CuAl2-type Cr$_{2}$B, (101) facet, spin polarization neglected by DFT-PBE → surface energy 3.45 J/m2
AlBeScC$_{2}$ (No. 156), (11$\bar{2}$0) facet by DFT (r2SCAN) → surface energy 2.61 J/m2
YGeCl$_{5}$ (No. 11), (010) facet by r2SCAN+D4 → surface energy 0.21 J/m2
ZrNbN2 (R-3m), (10-14) surface by DFT-PBE → surface energy 1.21 J/m2
Ir$_{3}$Pa$_{2}$Sr (No. 63), (010) facet by DFT (r2SCAN) → surface energy 0.35 J/m2
ThCr2Si2-type Pd$_{2}$BaAs$_{2}$, (102) facet by DFT (r2SCAN) → surface energy 0.61 J/m2
OsLu$_{2}$Na (No. 225), (100) facet, another termination by r2SCAN+rVV10 → surface energy 1.33 J/m2
CdLa$_{2}$Se$_{4}$ (No. 122), (211) facet by r2SCAN+rVV10 → surface energy 0.65 J/m2
Hf$_{10}$ScN$_{12}$ (No. 12), (110) facet by DFT (r2SCAN) → surface energy 2.15 J/m2
SiB3CP3 (P3m1), (10-10) surface by DFT (r2SCAN) (remark: may be polar) → surface energy 2.20 J/m2
half-Heusler SnNiTh, (100) facet, spin polarization neglected by r2SCAN+rVV10 → surface energy 1.50 J/m2
PtMgAs (No. 216), (331) facet by DFT (r2SCAN) → surface energy 0.93 J/m2
BeRh$_{3}$Pa (No. 221), (211) facet by DFT (r2SCAN) → surface energy 1.44 J/m2
RhNi$_{3}$Cs$_{2}$As$_{4}$ (No. 115), (001) facet, spin polarization neglected by DFT-PBE → surface energy 0.25 J/m2
Pt$_{4}$LaRb (No. 51), (001) facet by r2SCAN+rVV10 → surface energy 0.90 J/m2
ThGe2 (Cmcm), (130) surface by DFT (r2SCAN) → surface energy 0.98 J/m2
CaSb$_{2}$ (No. 11), (001) facet by DFT-PBE → surface energy 0.39 J/m2
IrLaAs (No. 109), (110) facet by r2SCAN+rVV10 → surface energy 1.29 J/m2
Pd$_{2}$Hf$_{2}$Ca (No. 139), (001) facet by DFT (r2SCAN) → surface energy 0.91 J/m2
wolframite-type TaGaO$_{4}$ (No. 13), (011) facet by DFT (r2SCAN) → surface energy 1.16 J/m2
Sr2IrB (P-3m1), (10-10) surface by DFT (r2SCAN) → surface energy 0.70 J/m2
Ga$_{2}$MgY$_{2}$ (No. 127), (001) facet by DFT (r2SCAN) → surface energy 1.41 J/m2
NiSrSi$_{2}$ (No. 63), (130) facet, spin polarization neglected by DFT (r2SCAN) → surface energy 1.01 J/m2
NiLi$_{2}$O$_{3}$ (No. 12), (021) facet, spin polarization neglected by DFT (r2SCAN) (remark: may be polar) → surface energy 1.53 J/m2
PbFCl-type LaSF, (110) facet by r2SCAN+rVV10 → surface energy 0.97 J/m2
AgCd4Te5 (Imm2), (110) surface by DFT-PBE → surface energy 0.21 J/m2
AgSe (Fm-3m), (111) surface by DFT (r2SCAN) → surface energy 0.46 J/m2
AlHfAu$_{2}$ (No. 225), (111) facet, another termination by r2SCAN+rVV10 → surface energy 1.54 J/m2
YLiSi (No. 189), (20$\bar{2}$1) facet by r2SCAN+rVV10 → surface energy 1.38 J/m2
KHF$_{2}$ (No. 205), (201) facet by r2SCAN+rVV10 (remark: perhaps lowered by a distortion) → surface energy 0.24 J/m2
epsilon-Ag3Sn (Pmmn), (010) surface by DFT (r2SCAN) → surface energy 0.71 J/m2
zinc-blende ZnSe (F-43m), (110) surface by r2SCAN+rVV10 → surface energy 0.56 J/m2; vs lab value: surface energy 0.6 J/m² ((110) face, fracture energy, fracture experiments)